Hf3ZrO8 (I-42m) | LDA | computed Eg 4.41 eV
alpha-diplatinum silicide, (100) surface, slab thickness = 5.9 Å | PBE | computed Eg 0.00 eV
NiClI (R3m), 2D slab, 1L | optB88-vdW | computed Eg 0.15 eV
lithium metasilicate (Cmc21), (110) surface, slab thickness = 4.7 Å | HSE06@PBE | computed Eg 5.44 eV